Calculated properties

## (31-40) 180° domain wall in wurtzite ZnO, IDB* wall with one kink per 3.5 unit cells, moving by kink propagation, +4% biaxial strain in the basal plane
HSE06 on r2SCAN+rVV10 geometries results
remark: not checked against measurements
wall energy: 124.7 mJ/m²
barrier for the whole wall to move one step: 35.4 mJ/m²

## 180° domain wall on the (110) plane in tetragonal PbTiO3, biaxially strained by -2% in the plane perpendicular to the polarization
HSE06 on r2SCAN+rVV10 geometries results
remark: not checked against measurements
wall energy: 275.4 mJ/m²